With PBEsol on r2SCAN geometries, we obtain for Ru solute in VN (vanadium nitride) in P$\bar{6}$m2 (rich limits set by the pure elements or spontaneous vacancies, ignoring other compounds) (remark: the same calculation in r2SCAN missed its lab check) an activation energy for V-vacancy-mediated diffusion at equilibrium under V-rich conditions, referenced to the most stable site of 7.35 eV and an activation energy for V-vacancy-mediated diffusion at equilibrium under N-rich conditions, referenced to the most stable site of 4.59 eV.